DFT results

Compound	Symmetry	Case	Functional	Remark	Result
RbLiH2BrCl3	P1	-	PBEsol	-	mean nearest-neighbor distance dNN(Br) 1.803 Å
SrMnF5	C2/c	Cd substitutional on Mn (CdMn), 1 out of 4	r²SCAN	not the ground state	mean dopant–neighbour distance over the 6 closest atoms 2.226 Å; change in average atomic volume -7.665 %